DFT results

HSE06 on r²SCAN geometries predicts that an O atom (bonded to 2 In, 1 Ga and 1 Zn; 3.62 Å from the defect) at interstitial H (charge -1; as a hydroxyl; nearest metals Zn at 2.2 Å, Zn at 2.4 Å, In at 2.8 Å, Ga at 2.9 Å and Zn at 3.1 Å) in amorphous InGaZnO4 (remark: such values missed their lab check; a learned potential made the glass; metals trap two of the electrons, and in HSE06 such forms are almost never as stable as charge +1; includes a lasting rearrangement of the glass) has a quadrupole coupling C_Q of ¹⁷O of -2.72 MHz. DFT-r2SCAN predicts that interstitial Be in amorphous Si₃N₄ (charge +1, Fermi level at mid-gap, mean over cells' lowest sites) (remark: not checked against measurements; a learned potential made the glass; the guest binds to a flaw of the glass in some cells; charge or spin leaves the guest in some cells) has a solution energy (against bulk Be) of -0.28 eV and a solution energy (against a free Be atom) of -4.07 eV. LAK with a full core hole on r²SCAN geometries gives an O atom (neighbours Zn at 1.91 Å (which has 4 O), In at 2.02 Å (6 O), In at 2.03 Å (6 O)) in amorphous indium gallium zinc oxide with an atomic ratio of In:Ga:Zn = 3:1:1 (defect-free, quenched sample 1, 1 eV broadening, energy scale calibrated to ZnO's measured peak) (remark: such values missed their lab check; a learned potential made the glass) an onset of the O K-edge absorption (where the cross-section reaches 0.25 Mb) of 531.51 eV, a centroid of the O K-edge absorption (over 528 to 548 eV) of 538.72 eV, a peak energy of the O K-edge absorption (1st of 3 peaks) of 534.0 eV, a peak energy of the O K-edge absorption (2nd of 3 peaks) of 539.9 eV and a peak energy of the O K-edge absorption (3rd of 3 peaks) of 544.2 eV. r²SCAN+rVV10 gives P21/c-phase ZrO₂ with 3.12% of cation sites Ga, 3.12% of cation sites Sc and 1.56% of O sites vacant to compensate charge (stress-free, one quasi-random Zr30GaScO63 cell) a monoclinic angle of 99.4 degrees and a volume per cation site of 34.87 Å³. DFT-r2SCAN gives an extra Cu atom in amorphous Si2N2O (charge +1, Fermi level at mid-gap, mean over cells' lowest sites) (remark: not checked against measurements; a learned potential made the glass; the guest binds to a flaw of the glass in some cells) a solution energy (against bulk Cu) of 1.63 eV and a solution energy (against a free Cu atom) of -2.27 eV. ωB97X-D3(BJ) gives gaseous HfCl2I⁻ (singlet, anion of: dichloroiodohafnium) a harmonic wavenumber (mode 1 of 6 in ascending order) of 26 cm-1, a harmonic wavenumber (mode 2 of 6 in ascending order) of 53 cm-1, a harmonic wavenumber (mode 3 of 6 in ascending order) of 64 cm-1, a harmonic wavenumber (mode 4 of 6 in ascending order) of 173 cm-1, a harmonic wavenumber (mode 5 of 6 in ascending order) of 325 cm-1 and a harmonic wavenumber (mode 6 of 6 in ascending order) of 329 cm-1. CCSD(T) with measured sublimation enthalpies predicts that the reaction MoOF4(g) + 2 H2O(g) → Mo(s) + 3/2 O2(g) + 4 HF(g) has a reaction enthalpy at 298 K of 7.12 eV. rev-vdW-DF2 predicts that Ni (nickel) has a highest phonon frequency, without LO-TO splitting of 301 cm-1, a zero-point energy of 0.038 eV/atom and a vibrational entropy at 298 K per mole of formula units of 27.3 J/(mol K). r²SCAN+rVV10 predicts that wurtzite AlN with 16.7% Mg and 16.7% Si on the cation sublattice ((0001) film at +2% biaxial strain, one quasi-random Al32Mg8Si8N48 cell) has an effective coordination number of N of 3.7 and a mean bond length of N of 1.886 Å. scalar-relativistic PBE0 gives an isolated pair of neutral Mg and Kr atoms (lowest electronic state found, relative to the separate atoms) (remark: not checked against measurements) an interaction energy (1.1 Å apart) of 62.39 eV, an interaction energy (1.2 Å apart) of 44.56 eV, an interaction energy (1.3 Å apart) of 31.70 eV, an interaction energy (1.4 Å apart) of 22.43 eV, an interaction energy (1.5 Å apart) of 15.86 eV and an interaction energy (1.6 Å apart) of 11.24 eV. PBEsol + Boltzmann transport with a constant mean free path gives tetragonal BaMgGe (barium magnesium germanide) [P4/nmm] (r2SCAN structure) (remark: the same calculation in r2SCAN missed its lab check; the mean Hall coefficient's sign depends on the scattering that is assumed; so anisotropic that a polycrystal's value can lie far from the mean) an apparent carrier density from the size of the mean Hall coefficient at 295 K of 1.13 ×10²² cm⁻³ and a Hall mobility at 295 K per nm of mean free path of 0.466 cm²/(V s). r²SCAN-D4//ωB97X-D3(BJ) gives gaseous Ta(NMe2) (name: (dimethylamido)tantalum) (remark: not checked against measurements) a vertical electron affinity of 0.16 eV, an adiabatic electron affinity of 0.21 eV and an anion vertical detachment energy of 0.27 eV. r²SCAN+rVV10//rev-vdW-DF2 gives CpH adsorbed on Si-terminated NbSi2(10-12) (remark: the same calculation in rev-vdW-DF2 missed its lab check) an adsorption energy (negative if bound) of -1.61 eV and a formation energy (against CH4(g) and H2(g)) of 5.16 eV. transition-state theory on optB88-vdW//r²SCAN+rVV10 (no better than guessing on published processes) predicts that the initial uptake of SiHCl3 with no inhibitor on bare Si(100), with buckled dimers (p(2×2)) versus amorphous Si3N4 with 4.3 NH2 and 4.3 NH per nm² (precursor at 10 Pa) (remark: r2SCAN+rVV10 missed its lab check on sticking probabilities; first steps on ideal surfaces, not a film's selectivity; one patch of a glass that a learned potential made; the slab has a lower form; this approach missed its lab check on selectivity) has a log10 of the uptake rate on bare Si over that on Si3N4 (400 °C) of -0.2, a log10 of the uptake rate on bare Si over that on Si3N4 (500 °C) of -0.1 and a log10 of the uptake rate on bare Si over that on Si3N4 (600 °C) of -0.2. TASK on r²SCAN+rVV10 geometries gives a short-circuited NbN(111)/AlN(0001)/NbN(111) capacitor with a wurtzite film and N-terminated electrodes (8 cation planes thick, rock-salt NbN strained to fit the film, abrupt single-domain model) (remark: not checked against measurements; an electrode reconstructed) an out-of-plane electric field in the film (negative if it opposes the polarization) of -6.6 MV/cm. transition-state theory on HSE06-D3(BJ)//r²SCAN+rVV10 gives the etch step (*Si)2(*SiBr)SiBr + HBr(g) → (*Si)(*SiBr)SiBr2 + *SiH (HBr breaking the Si-Si back bond) on silicon (100)-(2×1) with a single bromine on each dimer atom (1.18 nm² cell) (remark: r2SCAN+rVV10 missed its lab check on barriers; a higher saddle may lie on the way; other bonds change too) a log10 of the rate of crossing the barrier in s⁻¹ (from the gas at 1 Torr, per free site, 25 °C) of -30.8, a log10 of the rate of crossing the barrier in s⁻¹ (from the gas at 1 Torr, per free site, 250 °C) of -16.5, a log10 of the rate of crossing the barrier in s⁻¹ (from the gas at 1 Torr, per free site, 600 °C) of -8.8, a log10 of the rate constant of crossing the barrier in s⁻¹ (from the adsorbed state, 25 °C) of -24.9 and a log10 of the rate constant of crossing the barrier in s⁻¹ (from the adsorbed state, 250 °C) of -9.4. r²SCAN + T-matrix and Boltzmann transport gives a H_O center in alpha-aluminum oxide (charge -1, H relaxed off the site, like an interstitial beside a vacancy, no free-carrier scattering, 1e20 defects/cm³, averaged over directions) (remark: this method missed its lab check on dopants that give free carriers; the defect's scattering is probably a little low) a lattice thermal conductivity at 300 K (free paths limited by boundaries to 20 nm) of 10.9 W/(m K), a lattice thermal conductivity at 300 K (free paths limited by boundaries to 100 nm) of 17.1 W/(m K) and a lattice thermal conductivity at 300 K (free paths limited by boundaries to 1000 nm) of 24.8 W/(m K). B3LYP-D4/C-PCM with 12 explicit outer waters gives [In(C₂H₄N₄)(H₂O)₅]3+ in water (octahedral, singlet, ligand bound by 1 ring N, protonated at ring N; ligand, in any protonation state: 3-amino-1,2,4-triazole) a mean bond length from In to the ligand's ring N of 2.210 Å, a mean bond length from In to water of 2.209 Å, a number of hydrogen bonds donated to the outer waters of 11 and a number of hydrogen bonds accepted from the outer waters of 2. optB88-vdW//r²SCAN+rVV10 gives the reaction N-H* + HfCl4 → N-HfCl3* + HCl at a full inhibitor layer of acetylacetone (enol) (bound by Hacac + NH2* → C5H7O2* + NH3; 3.4 per nm²), less one molecule per cell, on a-Si₃N₄ surface bearing 4.3 NH₂ groups and 4.3 NH groups per nm² (1.16 nm² cell) (remark: not checked against measurements; its edge-sharing tetrahedra may be unusually reactive; one patch of a glass that a learned potential made; the separated products may be too high; the slab has a lower form) a reaction energy (from the separated reactants to the separated products) of 0.58 eV. HSE06 ΔSCF on r²SCAN geometries predicts that a Ga atom (neighbours O at 1.84, 1.86 and 1.94 Å; H at 1.58 Å; nearest metal Zn at 2.85 Å; 1.58 Å from the defect) at an O vacancy holding two H (charge 0; as two H on metals; the missing O was bonded to 1 In, 1 Ga and 1 Zn; nearest metals Zn at 1.5 Å, Ga at 2.0 Å, In at 2.2 Å, Ga at 2.8 Å and Zn at 3.7 Å) in amorphous indium gallium zinc oxide with an atomic ratio of In:Ga:Zn = 2:1:1 (remark: not checked against measurements; a learned potential made the glass) has a core-level Ga 2p binding-energy shift (relative to its element's mean in the defect-free film) of -0.07 eV. optB88-vdW//rev-vdW-DF2 predicts that the reaction Ru(C6H6)(chd)* → Ru(cyclo[CCHCHCHCHCH])(chd)* + H* on Ru(0001) precovered with 2.5 CN per nm² (1.59 nm² cell, chd: 1,3-cyclohexadiene) (remark: this method puts whole depositions too far uphill) has a reaction energy (each species adsorbed separately) of -2.73 eV. optB88-vdW//r²SCAN+rVV10 gives the reaction HfCp2Me2 → Hf(C5H5)2Me* + Me* (HfCp2Me2 = bis(cyclopentadienyl)dimethylhafnium) on amorphous TiO2 with 4.1 OH per nm² (1.46 nm² cell) (remark: r2SCAN+rVV10 missed its lab check on barriers; a lower path may exist; one patch of a glass that a learned potential made) an activation barrier (from the adsorbed state) of 0.65 eV and a transition-state energy (relative to the separated reactants) of -0.60 eV. PBE0-D3(BJ)//ωB97X-D3(BJ) gives cleavage of the CO–S bond in gas-phase COS (remark: not checked against measurements) a bond dissociation energy at 0 K of 3.50 eV. PBE0-D3(BJ)//ωB97X-D3(BJ) gives the gas-phase dissociative ionization e⁻ + As(OMe)3 → As(OMe)2 + OCH3⁺ (rearranged) + 2 e⁻ (remark: not checked against measurements) a thermochemical threshold energy at 0 K of 10.48 eV.